First-principles data

According to rev-vdW-DF2, the band of the bend of OH bonded to Hf and Si (one mode per cell) at the reacting site before the step O-HfI3* + H → O-HfI2* + HI (earlier: HfI4 binds at O-H and loses I as HI) on α-cristobalite SiO2(101) with 4.9 single silanols per nm² (1.6 nm² cell) (remark: not checked against measurements) has a surface-normal component of the infrared intensity per cell of 100 km/mol.